Computed values

the reaction CHCH(CH)O* → CHCHO* + CH* on Ir(100); r2SCAN+rVV10//rev-vdW-DF2 (remark: not checked against measurements); ΔE$_{rxn}$ (species adsorbed separately) -1.51 eV
reaction Rh(EtCp)(cod)* + H* → Rh(cod)* + EtCpH* on Rh(100), EtCpH: 1-ethylcyclopentadiene, cod: 1,5-cyclooctadiene; optB88-vdW//rev-vdW-DF2 (remark: this method puts whole depositions too far uphill; an adsorbed state has a lower form, perhaps behind a barrier); ΔE$_{rxn}$ (species adsorbed separately) -1.86 eV
H-terminated Ge(110) (one H per surface Ge atom), etch step (*Ge)(*GeH)GeBr2 + HBr(g) → (*Ge)GeBr3 + *GeH2 (HBr breaking the Ge-Ge chain bond; once the site has reacted with 1 HBr), 1.36 nm² surface cell; r2SCAN+rVV10 (remark: not checked against measurements; other bonds change too); ΔE$_{rxn}$ from isolated reactants to product -0.06 eV
reaction MoO2(CH3C(O)CHC(CH2)O)(acac)* → MoO2(acac)* + CH3C(O)CHC(CH2)O* on Mo(111), acac: acetylacetonate; rev-vdW-DF2 (remark: this method puts whole depositions too far uphill); ΔE$_{rxn}$ (species adsorbed separately) -0.38 eV
otherwise clean AlAs(110), reaction CH3* → CH2* + H* (decomposition of an adsorbed fragment; the group's H moves to a surface Al atom that is two bonds from its site, and its C atom bonds to a surface As atom that is bonded to its site) at two bonded surface atoms (Al-CH3 and As-H), 1.36 nm² cell; HSE06-D3(BJ)//r2SCAN+rVV10 (remark: not checked against measurements); E$_{rxn}$ 1.28 eV
organosilicate glass (SiCOH) with one methyl group to each Si (modelled as Si22C22O33H66), reaction Si-CH3 + HBr → Si-Br + CH4 of one molecule with one Si-CH3 bond, at one 1.85 Å bond picked for a low transition state, with the attacked Si bonded to 2 O and 2 C, and the leaving C to 3 H and 1 Si at angles of 111°, 111° and 113° to the bond; rev-vdW-DF2 on r2SCAN+rVV10 geometries (remark: the same calculation in r2SCAN+rVV10 missed its lab check on reaction energies; the glass is a bond-switching model); energy of reaction (referenced to the free gas and pristine glass, with the byproduct desorbed to the gas phase, negative when favorable) -1.07 eV
NiI* → Ni* + I* on Al-terminated NiAl(100); rev-vdW-DF2 (remark: this method puts whole depositions too far uphill); ΔE$_{rxn}$ (species adsorbed separately) 0.11 eV
amorphous SiO$_{2}$ surface bearing 4.1 OH groups per nm², reaction O-H* + O-ZnCl* → (O)2Zn* + HCl (later ligand exchange; following O-H* + ZnCl2 → O-ZnCl* + HCl; the grafted Zn is bonded to one O and one OH of the surface), 1.45 nm² surface cell; HSE06-D3(BJ)//r2SCAN+rVV10 (remark: not checked against measurements; one patch of a glass that a learned potential made); reaction energy to the separated products at the best site found 1.89 eV